Simulation summary

formula; case; functional; remark; lowest-energy charge state with the Fermi level at the valence-band maximum of monoclinic HfO2 [e]; stable charge state at EF = E_CBM of monoclinic HfO2 [e]
regular Si atom (as a self-trapping site) near the interface of monoclinic HfO2(001) on amorphous SiO2; 0.6 Å deep in the a-SiO2 layer measured from interface 1, bonded to 4 O; DFT-r2SCAN; "one site in one model; shallow levels aren't counted; includes a wider rearrangement of the stack; the carrier is trapped on other atoms nearby"; 2; -2